Simulation summary

crystal; symmetry; case; method; remark; result
gas-phase dissociative electron attachment e⁻ + ZnMe(OPh) → ZnMe + OPh⁻; -; -; B2GP-PLYP-D3(BJ)//ωB97X-D3(BJ); not checked against measurements; reaction threshold energy from thermochemistry at 0 K 0.98 eV
diamond cubic silicon; Fd3̄m, cubic; vacancy–indium defect pair (V_Si–In_Si), paramagnetic S = 1/2 center, net charge 0, roughly C2h geometry; HSE06; sensitive to the k-mesh; "spin population summed over all In atoms -0.01 electrons; spin population summed over all Si atoms 1.01 electrons"
Cu (copper); Fm3̄m, cubic; step edge parallel to [011] between (100) terraces, unreconstructed, monatomic step, from vicinal (3 1̄ 1), terrace width 3.8 Å; RPBE on rescaled PBEsol geometries; "rough, as it depends on the slab's thickness; such dipoles came out smaller than the few measured ones"; step dipole moment per repeat unit (positive when it reduces the work function) 0.031 D
gallium-doped wurtzite AlN (33.3% of cation sites); -; σ = 0, single SQS configuration, Al₃₂Ga₁₆N₄₈; r²SCAN+rVV10; -; longitudinal wave velocity along the c axis at constant electric displacement 9.86 km s⁻¹
Pt-In compound Pt₁₃In₉; C2/m, monoclinic; crystal structure from r²SCAN, cell edges b, c, a in order of increasing length; LAK; -; ρλ product (constant mean free path, from the direction-averaged conductivity) 22.0 ×10⁻¹⁶ Ω m²
gaseous SiHFI2; -; name: fluorodiiodosilane; ωB97M-V//ωB97X-D3(BJ); not checked against measurements; "adiabatic electron affinity Eea 1.14 eV; negative-ion vertical detachment energy 2.59 eV"
hafnon (hafnium silicate); -; gallium at the hafnium position; DD-RSH-CAM; "a further charge may be stable; this method missed its lab check"; "highest stable charge q 1 e; minimum stable charge q_min -3 e"
a-SiO₂ with a free-OH surface coverage of 1.4 groups/nm²; -; etch step (*O)3Si(OH) + H2O(g) → (*O)2Si(OH)2 + *OH (H2O breaking the Si-O back bond), initial coordination shell of the reacting Si: 4 O at 1.62, 1.64, 1.64 and 1.66 Å, scissile bond 1.66 Å, supercell area 1.45 nm²; HSE06-D3(BJ)//r²SCAN+rVV10 with a ωB97M-V cluster correction; "not checked against measurements; one patch of a glass that a learned potential made; one site of one small amorphous model; other bonds change too; the surface is metastable, as it has a lower form"; product energy relative to the separated reactants -1.91 eV
melt-quenched amorphous InGaZnO₄ (quench rate 270 K/ps); -; "Ga atom (bonded to 4 O; 3.92 Å from the defect) at an O vacancy (charge 0; the missing O was bonded to 2 In and 1 Ga; nearest metals Ga at 1.1 Å, In at 2.0 Å, In at 3.0 Å, Zn at 3.2 Å and In at 3.6 Å)"; r2SCAN; "not checked against measurements; a learned potential made the glass; includes a lasting rearrangement of the glass; with the core hole its sign may differ"; "Ga 1s BE shift (initial state only) vs. mean Ga BE of the defect-free film -0.23 eV; initial-state Ga 1s core-level binding energy shift relative to the same atom in the defect-free structure -0.14 eV"
ZrN (zirconium nitride); Fm3̄m, cubic; silicon at the zirconium position; optB86b-vdW on r²SCAN geometries; not checked against measurements; solution energy of Si relative to bulk Si and bulk Zr 4.81 eV
anatase-type TiO₂ with Ti-site co-doping by 1 Sc and 1 Ta per 16 formula units; -; minimum-energy arrangement among those tried, cell and ions relaxed to zero stress, Pmm2, a ≤ b along the undistorted anatase axes; LDA; the same calculation in r2SCAN+rVV10 missed its lab check; "frequency of the a-polarised soft phonon 248 cm⁻¹; b-axis soft-mode frequency 222 cm⁻¹; soft-mode frequency ωs in the c direction 326 cm⁻¹; soft-mode dielectric strength normalised to the sum over all polar phonons (E ∥ a) 0.41; relative weight of the soft mode in the phonon part of the permittivity (E ∥ b) 0.12; fractional soft-mode contribution to ε_ion along c 0.30"
orthorhombic Y₃Ge₅; -; crystal structure from r2SCAN, cell edges a, c, b in order of increasing length; PBEsol; -; "(ρ₀λ)_a, constant mean free path 29.5 ×10⁻¹⁶ Ω m²; (ρ₀λ)_b, constant mean free path 18.4 ×10⁻¹⁶ Ω m²; resistivity–mean free path product for transport along c, constant-λ approximation 55.3 ×10⁻¹⁶ Ω m²; ρλ product (constant mean free path, from the direction-averaged conductivity) 28.2 ×10⁻¹⁶ Ω m²"
SiC (silicon carbide); F4̄3m, cubic; coherent (111) twin boundary, rotation twin, stretched 3% perpendicular to the twin plane, work against the corresponding constant stress counted; LDA on r²SCAN geometries; -; electron potential-energy step across the fault, towards the cation face 0.087 eV
diffusion of the Al vacancy along the coincidence interface of NiAl(110) with bcc Ta(110); -; matched at 2:3 surface cells, rotated by 0°, Ta strained by 0.1% and 0.1%; RPBE; "the same calculation in r2SCAN missed its lab check; an idealized interface"; segregation energy of the defect from the NiAl lattice interior (negative = trapped at the boundary) -0.20 eV
bare Mo(110); -; "reaction [C5H7O2]* + Mo(C6H6)2 → [C5H7O2]Mo(C6H6)* + C6H6 at a full inhibitor layer of acetylacetone (enol) (bound by Hacac → C5H7O2* + ½ H2; 3.3 per nm²), less one molecule per cell,, 1.54 nm² cell"; r²SCAN+rVV10; "not checked against measurements; a structure isn't fully relaxed; from a constrained structure, not a true saddle; the constraint may raise the top"; saddle-point energy relative to the isolated reactants 1.88 eV
intermediate in the aqueous cleavage of the Si-O bond of SiH3-OSiH3 (a cluster model of hydrogen silsesquioxane) by F⁻; -; "3 further explicit waters, etchant at 1 mol/L, associative path; at this point: adduct"; B3LYP-D4/C-PCM; -; "internuclear distance of the scissile Si–O bond to the leaving group 1.826 Å; Si–F bond distance (new bond) 1.822 Å; angle between the newly formed bond and the leaving-group bond 178 degrees"
gaseous SiEtF2⁺; -; singlet, cation of: ethyldifluorosilicon; ωB97X-D3(BJ); -; zero-point vibrational energy (ZPVE) 1.966 eV
amorphous-phase Ga₂O₃; -; "Ga atom (bonded to 5 O; 3.94 Å from the defect) at an O vacancy holding two H (charge +2; as one H on metal and a hydroxyl; the missing O was bonded to 3 Ga; nearest metals Ga at 1.8 Å, Ga at 1.9 Å, Ga at 2.4 Å, Ga at 3.1 Å and Ga at 3.5 Å)"; r2SCAN; "such values missed their lab check; a learned potential made the glass"; "⁷¹Ga NMR quadrupolar coupling parameter C_Q -12.5 MHz; ηQ 0.51"
the gas-phase dissociation ClNO2⁺ (in loosely held pieces) → ClNO⁺ (as loosely held pieces) + O; -; -; ωB97M-V//ωB97X-D3(BJ); not checked against measurements; E_diss at 0 K 2.68 eV
regular Si-Si bonding site near the interface of Si(001) with Si₄O₅N₂; -; d = 0.1 Å from interface 2 into a-Si₄O₅N₂, first shell 1 N / 3 Si; HSE06; one site in one model; "net spin polarization N↑ − N↓ in charge state 0 0.00 μ_B; minimum Si–Si distance across the vacancy (q = 0) 2.27 Å"
*CH₃I → *CH₃ + *I on TaSi₂(101̄2) (Si-terminated); -; -; harmonic transition-state theory on r²SCAN+rVV10//rev-vdW-DF2; the same calculation in rev-vdW-DF2 missed its lab check on barriers; "log10 k_fwd (s⁻¹) at 200 °C 5.6; log10 k_fwd (s⁻¹) at 300 °C 6.9; log10 k_fwd (s⁻¹) at 400 °C 7.8; log₁₀ of the surface reaction probability per collision from the gas phase at 300 °C -3.1"
amorphous In-Zn mixed oxide with a molar In-to-Zn ratio of 1:5; -; O atom (bonded to 1 In and 3 Zn at 1.90 to 2.12 Å), quenched sample no. 2, free of defects; LAK on r²SCAN geometries; "such values missed their lab check; a learned potential made the glass; the sign means little, as η is near 1"; NQCC C_Q for ¹⁷O -2.37 MHz
gallium-doped wurtzite Al₀.₆₇Sc₀.₃₃N (8.33% of cation sites); -; (0001) growth plane, +2% biaxial strain, disorder represented by a single quasi-random Al₂₈Sc₁₆Ga₄N₄₈ supercell; r²SCAN+rVV10; -; "mean Born effective charge of Al, ⊥ c 2.65 e; mean Z*33 of Al (3 ∥ c) 2.81 e; mean Born effective charge of Sc, ⊥ c 2.99 e; mean Z*33 of Sc (3 ∥ c) 3.34 e; mean Born effective charge of Ga, ⊥ c 2.67 e; mean Z*33 of Ga (3 ∥ c) 2.91 e"
Pt (platinum); Fm3̄m, cubic; pure shear stress on the (001) plane in the [110] direction; r2SCAN; "a lower, probably false magnetic state was set aside; past the first instability in r2SCAN"; "strain energy at 7% shear strain 11.1 meV per atom; strain energy at 10.5% shear strain 22.5 meV per atom; strain energy at 11.4% shear strain 25.6 meV per atom; strain energy at 12.2% shear strain 28.9 meV per atom; strain energy at 14% shear strain 35.6 meV per atom; strain energy at 15.8% shear strain 42.2 meV per atom"
SiHMe3 adsorbed on Ge(100)-(2×1), with one Cl on each dimer atom; -; coverage 0.78 per nm², intact; HSE06-D3//r²SCAN+rVV10; not checked against measurements; ΔE_ads (negative means binding) -0.31 eV
gas-phase ion-pair dissociation e⁻ + NbF₅(NH₃) → NbF₄(NH₃)⁺ + F⁻ + e⁻; -; -; ωB97M-V//ωB97X-D3(BJ); not checked against measurements; reaction threshold energy from thermochemistry at 0 K 9.27 eV
gas-phase ion-pair formation e⁻ + SiMeCl → SiMe⁺ + Cl⁻ + e⁻; -; -; PBE0-D3(BJ)//ωB97X-D3(BJ); not checked against measurements; reaction threshold energy from thermochemistry at 0 K 8.07 eV
2H-molybdenum diselenide; -; phosphorus at the selenium position; DD-RSH-CAM; this method missed its lab check; "highest stable charge q 0.00 e; minimum stable charge q_min -1 e"
substrate-free Hf₀.₅Zr₀.₅O₂ film 12 cation layers thick, cut parallel to the (110) plane of the tetragonal P42/nmc crystal; -; indexed with a = 3.6 Å, b = 3.6 Å, c = 5.2 Å, alternating Hf/Zr layers, no adsorbates; one-shot HSE06 on r²SCAN+rVV10 orbitals and geometries; not checked against measurements; E(parent bulk) − E(monoclinic P21/c bulk) 125.9 meV per cation
*TaNI₄ + *H → *TaNI₃ + *HI step over N-terminated ε-phase TaN(101̄1); -; -; harmonic transition-state theory on RPBE//rev-vdW-DF2; only an estimate, as no saddle converged; "log10 of the site-normalized forward rate constant in s⁻¹ at unit coverages, 200 °C -10.4; log10 of the site-normalized forward rate constant in s⁻¹ at unit coverages, 300 °C -6.1; log10 of the site-normalized forward rate constant in s⁻¹ at unit coverages, 400 °C -3.2; log10 kb (s⁻¹ per site, unit coverages) at 300 °C 4.4"
bare Co(0001) surface; -; "Si atom (in Cl2Si; bonded to 2 Cl, and to 3 Co of the surface) of reacted SiHCl3 (split into Cl2Si (on Co), H (on Co) and Cl (on Co)), adsorption density 1.19 nm⁻²"; r²SCAN+rVV10; other products may be lower; "length of the shortest silicon–chlorine bond 2.05 Å; max. Si-Cl bond distance 2.17 Å; length of the shortest bond from silicon to surface cobalt 2.19 Å; largest Si(adsorbate)–Co(surface) bond distance 2.52 Å; height above the topmost non-hydrogen atom of the adsorbate-free surface 1.8 Å"
vitreous Na₂Si₂O₅; -; reaction Na-O + H2O → Na-OH + H-O of one molecule with one Na-O bond, at one 2.2 Å bond picked as typical, with the attacked Na bonded to 6 O, and the leaving O to 1 Si and 3 Na at angles of 93°, 103° and 124° to the bond, in the product; r²SCAN+rVV10; "a learned potential made the glass; other bonds change too; the attacked bond doesn't fully break"; "Bader effective charge of the Na being attacked 0.88 e; QTAIM charge of the leaving O atom -1.49 e; partial charge (Bader) on the molecule's O -1.42 e; net atomic charge of the transferred H from Bader analysis 0.65 e"